Simulation summary

compound	case	theory	remark	Si 2p3/2 binding energy (referenced to the vacuum level of the adsorbate-free surface, calibrated to one measured line) [eV]	Si 2p3/2 relative binding energy (substrate line set to zero) [eV]	initial-state part of BE(Si 2p3/2) − BE(substrate Si 2p3/2) [eV]	final-state term of ΔEB(Si 2p3/2) relative to the substrate peak [eV]
bare β-Si3N4 (0001) surface	surface Si atom (bonded to 3 N, and to N of the adsorbate; 0.2 Å below the adsorbate-free surface's top heavy atom) beside intact adsorbed SiMe3(NHSiMe3), adsorbate coverage of 0.67 per nm²	r2SCAN ΔSCF on r2SCAN+rVV10 geometries	its lab check passed, but had no case like this; the surface is metastable, as it has a lower form; at best metastable, as a reacted form is lower	107.01	0.20	0.26	-0.06